First-principles data

rocksalt TaC, +3% strain along the [111] axis, no transverse cell relaxation / LDA / DOS within ~0.2 eV of EF 0.316 states/eV per atom / mean Fermi speed 9.345 10⁵ m/s / E(ε) − E(0) 17.01 meV atom⁻¹ / uniaxial normal stress (compression negative) 16.76 GPa
SnCdS2 (space group Pmmm, #47) / TASK / DOS within ~0.2 eV of EF 0.108 states/eV per atom
Au3Cu5 (space group Cmmm, #65) / BEEF-vdW / DOS within ~0.2 eV of EF 0.311 states/eV per atom
Ta4Nb2C3 (space group P31m, #157) / HSE06 / DOS within ~0.2 eV of EF 0.217 states/eV per atom
L12 AlCu3 (space group Pm-3m) / rSCAN / DOS within ~0.2 eV of EF 0.285 states/eV per atom / mean Fermi speed 11.28 10⁵ m/s
Cu6In2N (space group Fm-3m, #225), in the Ni6In2N lattice / GGA-PBEsol / DOS within ~0.2 eV of EF 0.475 states/eV per atom
Ti2GeSSe5 (space group P3m1, #156) / r²SCAN / DOS within ~0.2 eV of EF 0.161 states/eV per atom
Ge3C (space group P3m1, #156), -2.4% biaxial strain parallel to (10-10), zero out-of-plane strain / GGA-PBEsol / DOS within ~0.2 eV of EF 0.210 states/eV per atom / mean Fermi speed 4.578 10⁵ m/s / isotropically averaged Drude plasma energy 3.441 eV / E(ε) − E(0) 15.64 meV atom⁻¹ / mean biaxial stress (tension positive) -6.467 GPa